Calculated properties

Calculations on the reaction Al* + 3 F* + Al(CH3)3(g) → Al vacancy + AlF2(CH3)(g) + AlF(CH3)2(g) at a top Al atom (originally bonded to 6 F) on 6-coordinate surface site on α-AlF$_3$(01$\bar{1}$2) (1.92 nm² surface cell) with HSE06-D3(BJ)//r2SCAN+rVV10 (remark: r2SCAN+rVV10 missed its lab check on which materials etch) yield an energy of the overall reaction per atom removed of 4.89 eV.